First-principles data

Calculations on a C dangling bond with three Si neighbors and an added H atom near the polar 4H-SiC/SiO<sub>2</sub> interface in model 3 (4H-SiC(000-1) C-face/SiO<sub>2</sub>, interface no. 2, 0.9 Å on the semiconductor side) with HISS (remark: one site in one model; a lower structure may be missing; the same calculation in HSE06 missed its lab check) yield a binding energy (positive if bound) relative to a free H atom (charge 0 before and after) of 4.47 eV, a binding energy (positive if bound) relative to a free H atom (Fermi level at the VBM of 4H-SiC) of 4.47 eV, a binding energy (positive if bound) relative to a free H atom (Fermi level at mid-gap of 4H-SiC) of 4.47 eV and a binding energy (positive if bound) relative to a free H atom (Fermi level at the CBM of 4H-SiC) of 2.95 eV. Calculations on defect complex of an oxygen vacancy and an added hydrogen atom near the a-SiO<sub>2</sub>/a-InGaZnO<sub>4</sub> heterointerface (model 2) (5.7 Å into the a-SiO<sub>2</sub> from interface 1) with HISS (remark: one site in one model; not checked against measurements) yield a binding energy (positive if bound) relative to a free H atom (charge +1 before and after) of 4.03 eV, a binding energy (positive if bound) relative to a free H atom (charge 0 before and after) of 1.13 eV and a binding energy (positive if bound) relative to a free H atom (Fermi level at the CBM of amorphous InGaZnO4) of 1.33 eV. Calculations on defect complex of Ge_In and H near the interface of amorphous HfO<sub>2</sub> on amorphous In<sub>3</sub>GaZn<sub>2</sub>O<sub>8</sub> (3.3 Å into the a-In<sub>3</sub>GaZn<sub>2</sub>O<sub>8</sub> from interface 1) with HISS (remark: one site in one model; its depth differs with its charge; not checked against measurements) yield a binding energy (positive if bound) relative to a free H atom (Fermi level at the VBM of amorphous In3GaZn2O8) of 5.25 eV and a binding energy (positive if bound) relative to a free H atom (Fermi level at mid-gap of amorphous In3GaZn2O8) of 3.65 eV. With HISS, we obtain for defect complex of Sn_Ga and H near the interface of amorphous Al<sub>2</sub>O<sub>3</sub> on amorphous InGaZnO<sub>4</sub> (0.6 Å into the a-InGaZnO<sub>4</sub> from interface 1) (remark: one site in one model; not checked against measurements) a binding energy (positive if bound) relative to a free H atom (Fermi level at the VBM of amorphous InGaZnO4) of 6.08 eV and a binding energy (positive if bound) relative to a free H atom (Fermi level at mid-gap of amorphous InGaZnO4) of 4.30 eV.